First-principles data

β-Si3N4(0001) surface with 6.0 NH2/nm² and 6.0 NH/nm², reaction NH2* + H2O2 → OOH* + NH3 (surface group's replacement), 1.50 nm² cell | HSE06-D3(BJ)//r2SCAN+rVV10 with a ωB97M-V cluster correction (remark: not checked against measurements) | E(pre-reaction complex) − E(surface) − E(gas-phase reactant) -0.61 eV | net energy change from isolated reactants to isolated products -0.34 eV | E(adsorbed products before desorption) − E(separated reactants) -0.64 eV | energy change on desorption of the product molecule (adsorbed → gas) 0.30 eV
hydrogen-terminated Ge(001)-2×1 surface, reaction Si2H6(g) + H* → SiH3* + SiH4(g) (exchange with a surface group; the molecule's Si atom gives one of its own H atoms to the leaving group, and takes the surface's) at a surface Sn atom next to Ge, 2.56 nm² cell | HSE06-D3(BJ)//r2SCAN+rVV10 (remark: not checked against measurements) | adsorption energy before reaction, E(adsorbed) − E(separated) -0.53 eV | E(separated products) − E(separated reactants) -0.54 eV | energy of reaction from isolated reactants to adsorbed products, before any product desorbs -0.80 eV | energy needed to release the adsorbed product into the gas phase 0.27 eV
clean InN(0001)-(2×2) surface with In adatoms, reaction NH2N(CH3)2(g) → NH2* + N(CH3)2* (dissociative adsorption; NH2 goes to the In rest atom and N(CH3)2 to the In adatom) at an adatom and the nearest rest atom (bare In and bare In), 1.30 nm² cell | r2SCAN+rVV10 (remark: not checked against measurements; its electronic state is in doubt; the surface has already gained unpaired spins) | adsorption energy before reaction, E(adsorbed) − E(separated) -1.58 eV
(101) surface of α-cristobalite SiO2 with a single-silanol density of 4.9 nm⁻², etch step (*NH)SiF2(CH3) + H2O(g) → *NH2 + SiF2(CH3)(OH)(g) (H2O breaking the last Si-N back bond), 1.63 nm² cell | HSE06-D3(BJ)//r2SCAN+rVV10 with a ωB97M-V cluster correction (remark: not checked against measurements) | E_ads = E(surface + reactant) − E(surface) − E(reactant) -0.65 eV | net energy change from isolated reactants to isolated products -0.18 eV | ΔE_rxn from isolated reactants to adsorbed products (before desorption) -0.64 eV | energy required to desorb the volatile reaction product 0.45 eV
hydrogen-terminated germanium (110) with one Ge-H bond per top-layer atom, etch step (*Ge)(*GeH)GeF2 + H2O(g) → (*Ge)GeF2(OH) + *GeH2 (H2O breaking the Ge-Ge chain bond; once the site has reacted with 1 HF), 1.36 nm² cell | rev-vdW-DF2//r2SCAN+rVV10 (remark: not checked against measurements) | E_ads = E(surface + reactant) − E(surface) − E(reactant) -0.28 eV | ΔE_rxn from isolated reactants to product 0.43 eV
H-covered Si(001)-2×1, reaction CH3(g) + H* → CH4(g) (abstraction by a radical) at a surface Ge atom next to Si, 2.36 nm² cell | r2SCAN+rVV10 (remark: not checked against measurements) | E(pre-reaction complex) − E(surface) − E(gas-phase reactant) -0.11 eV | net energy change from isolated reactants to isolated products -1.46 eV | E(adsorbed products before desorption) − E(separated reactants) -1.59 eV | energy change on desorption of the product molecule (adsorbed → gas) 0.13 eV
hydroxylated α-Al2O3(0001), with 5.1 terminal OH and 5.1 bridging OH per nm², reaction O-H* + AlCl3 → O-AlCl2* + HCl (first ligand exchange), 1.37 nm² cell | HSE06-D3(BJ)//r2SCAN+rVV10 (remark: not checked against measurements; includes a rearrangement of the surface; other bonds change too) | E(pre-reaction complex) − E(surface) − E(gas-phase reactant) -2.74 eV
Si(100)-(2×1), with one Cl on each dimer atom, etch step (*O)2(*SiCl)SiCl + Cl(g) → (*O)(*SiCl)SiCl2 + *O• (Cl• breaking the Si-O back bond, from the Si side; O inserted in two of its back bonds), 1.18 nm² cell | RPBE//r2SCAN+rVV10 (remark: not checked against measurements; without the halogen atom's spin-orbit coupling) | E_ads of the reactant prior to reaction (more negative = stronger binding) -0.09 eV
GeO2(110) (rutile, P4_2/mnm, clean surface), etch step F2(g) → F (on 1 Ge) + F (on 1 O) (F2 breaking its F-F bond), 1.07 nm² cell | rev-vdW-DF2//r2SCAN+rVV10 (remark: not checked against measurements; sensitive to the slab's thickness) | E_ads = E(surface + reactant) − E(surface) − E(reactant) -0.19 eV | ΔE_rxn from isolated reactants to product -2.24 eV
bixbyite-structure In2O3(111) surface hydroxylated with 3.4 bridge-bonded OH per nm², reaction O-InMe(dmp)* + H2O → O-In(OH)(dmp)* + CH4 (co-reactant's ligand exchange; following O-H* + InMe2(dmp) → O-InMe(dmp)* + CH4; the grafted In is bonded to one O and one OH of the surface; dmp = 3-dimethylaminopropyl), 1.78 nm² cell | r2SCAN+rVV10 (remark: not checked against measurements) | adsorption energy before reaction, E(adsorbed) − E(separated) -1.16 eV | E(separated products) − E(separated reactants) -0.78 eV | energy of the separated products relative to the separated reactants, at the best site found -0.98 eV | energy of reaction from isolated reactants to adsorbed products, before any product desorbs -1.02 eV | energy needed to release the adsorbed product into the gas phase 0.24 eV
clean (11-20) GaN, reaction B(C2H5)3(g) → B(C2H5)2* + C2H5* (dissociative adsorption; B(C2H5)2 goes to the N atom and C2H5 to the Ga atom) at two bonded surface atoms (bare Ga and bare N), 1.14 nm² cell | rev-vdW-DF2//r2SCAN+rVV10 (remark: not checked against measurements) | E(pre-reaction complex) − E(surface) − E(gas-phase reactant) -1.57 eV | reaction energy ΔEr with respect to the isolated reactants -2.16 eV
hydroxylated m-HfO2(-111), OH_t = 2.3 nm⁻² and OH_br = 2.3 nm⁻² (t = terminal, br = bridging), reaction W(CO)6 → W(CO)5* + CO (neutral ligand's displacement), 1.31 nm² cell | RPBE//r2SCAN+rVV10 (remark: not checked against measurements; a more strongly bound state lies off this path) | adsorption energy before reaction, E(adsorbed) − E(separated) 0.48 eV
clean AlSb (110) facet, reaction AsH3(g) → AsH2* + H* (dissociative adsorption; AsH2 goes to the Al atom and H to the Sb atom) at two bonded surface atoms (bare Al and bare Sb), 1.61 nm² cell | HSE06-D3(BJ)//r2SCAN+rVV10 (remark: not checked against measurements) | adsorption energy before reaction, E(adsorbed) − E(separated) -1.00 eV | energy of reaction, from isolated reactants to product -0.51 eV | best-site reaction energy, separated reactants to product (best of the sites found) -0.95 eV
clean α-MoO3(010), ligand transfer O* + SOBr2 → O-SOBr* + Br*, which hands Br to a top Mo atom (originally bonded to 6 O), 1.29 nm² cell | HSE06-D3(BJ)//r2SCAN+rVV10 (remark: not checked against measurements; the slab may be too thin) | E_ads of the reactant prior to reaction (more negative = stronger binding) -0.45 eV | reaction energy referenced to the separated reactants 0.76 eV
OH-terminated 4H-SiC(0001) with one OH per surface Si, reaction O-H* + ZnEt2 → O-ZnEt* + C2H6 (first ligand exchange), 0.98 nm² cell | HSE06-D3(BJ)//r2SCAN+rVV10 with a ωB97M-V cluster correction (remark: not checked against measurements; on the hexagonally stacked one of this polytype's two terraces) | E(pre-reaction complex) − E(surface) − E(gas-phase reactant) -0.54 eV | net energy change from isolated reactants to isolated products -1.83 eV | E(adsorbed products before desorption) − E(separated reactants) -2.09 eV | energy change on desorption of the product molecule (adsorbed → gas) 0.26 eV
β-ZrF4(100), ligand transfer F* + SiCl4 → Cl* + SiFCl3, which hands Cl to a top Zr atom (originally bonded to 6 F; already with 1 Cl in place of as many F), 1.54 nm² cell | ωB97M-V//r2SCAN+rVV10 (remark: not checked against measurements) | E_ads of the reactant prior to reaction (more negative = stronger binding) -0.58 eV | energy of reaction between the separated reactants and the separated products -0.06 eV | energy of reaction from the isolated reactants to the adsorbed products, without desorption -0.53 eV | energy of the desorbed gaseous product relative to its adsorbed state 0.47 eV
clean anatase TiO2 (101) surface, reaction N2H4 → NHNH2* + H* (dissociative adsorption), 1.16 nm² cell | rev-vdW-DF2//r2SCAN+rVV10 (remark: not checked against measurements) | E(pre-reaction complex) − E(surface) − E(gas-phase reactant) -1.31 eV | reaction energy ΔEr with respect to the isolated reactants -0.44 eV | E_product − E_separated reactants at the lowest-energy site found -0.59 eV
clean GaAs(111)B-(2×2) surface, reaction Zn(C2H5)2(g) → ZnC2H5* + C2H5* (dissociative adsorption) at two atoms of one trimer (bare As and bare As), 1.66 nm² cell | rev-vdW-DF2//r2SCAN+rVV10 (remark: not checked against measurements) | adsorption energy before reaction, E(adsorbed) − E(separated) -0.40 eV | energy of reaction, from isolated reactants to product -1.01 eV
ScF3(100) at its fivefold site, ligand transfer F* + TiCl4 → Cl* + TiFCl3, which hands Cl to a top Sc atom (originally bonded to 5 F; already with 1 Cl in place of as many F), 1.62 nm² cell | ωB97M-V//r2SCAN+rVV10 (remark: not checked against measurements) | E_ads of the reactant prior to reaction (more negative = stronger binding) -1.26 eV
adsorbate-free InP(111)A in its (2×2) phase, reaction Ga(CH3)3(g) → Ga(CH3)2* + CH3* (dissociative adsorption; Ga(CH3)2 goes to the P atom and CH3 to the In atom) at two bonded surface atoms (bare In and bare P), 1.80 nm² cell | RPBE//r2SCAN+rVV10 (remark: not checked against measurements) | adsorption energy before reaction, E(adsorbed) − E(separated) 0.21 eV | energy of reaction, from isolated reactants to product -0.22 eV